First-principles data

compound; system; theory; remark; spacing of the (q/q−1) and (q+1/q) charge transition levels, U_eff = ε(q/q−1) − ε(q+1/q), at q = 0 [eV]
As on Ga's site near the interface of HfO2 on GaAs(110); 1.1 Å into the GaAs from interface 2, the lower (110) face of GaAs against HfO2, at a site bonded to 3 As + 1 O; r²SCAN; "one site in one model; includes a wider rearrangement of the stack; not converged with the cell's size; the same calculation in HSE06 missed its lab check"; 1.22